Calculated properties

r2SCAN+rVV10 predicts that CdCl<sub>2</sub> (R-3m) has a ρ of 4.11 g/cm^3, an energy relative to competing phases of -135 meV atom⁻¹ and a cohesion energy of 2.75 eV per atom. Experimentally, it has a density of 4.05 g/cm³ (298 K) and a cohesive energy of 178.2 kcal/mol (CdCl2 type). r2SCAN+D4 predicts that PtTe<sub>5</sub> (P2/m) has a ρ of 7.85 g/cm^3, an energy relative to competing phases of 41 meV atom⁻¹ and a total DOS at the Fermi energy of 0.26 per eV per atom. r2SCAN predicts that TlHfTeSe (P3m1) has a ρ of 7.99 g/cm^3, an energy relative to competing phases of 66 meV atom⁻¹, a cohesion energy of 4.20 eV per atom and a total DOS at the Fermi energy of 0.56 per eV per atom. r2SCAN+rVV10 gives ZnBeS<sub>2</sub> (P3m1) a ρ of 3.42 g/cm^3, an energy relative to competing phases of 55 meV atom⁻¹ and a cohesion energy of 3.98 eV per atom.